Computed values

## amorphous Ga-Zn mixed oxide with a molar Ga-to-Zn ratio of 1:1, O atom (bonded to 1 Ga and 3 Zn; 3.96 Å from the defect) at an O vacancy holding one H (charge -1; as H on metal; the missing O was bonded to 2 Ga and 1 Zn; nearest metals Ga at 1.8 Å, Ga at 1.8 Å, Zn at 2.4 Å, Zn at 3.0 Å and Zn at 3.3 Å)
DFT-r2SCAN results
remark: such values missed their lab check; a learned potential made the glass; metals trap two of the electrons
quadrupole coupling C_Q of ¹⁷O: 2.55 MHz
field-gradient asymmetry η: 0.61

## aqueous [Co(C3H4N2)(OH)(H2O)4]²⁺, octahedral, singlet, ligand bound by 1 ring N, protonated at ring N; ligand, in any protonation state: imidazole
ωB97M-V/SMD//B3LYP-D4 with no outer waters results
Wiberg bond order from Co to the ligand's ring N: 0.48
Wiberg bond order from Co to hydroxide: 0.61
lowest Wiberg bond order from Co to water: 0.24
highest Wiberg bond order from Co to water: 0.33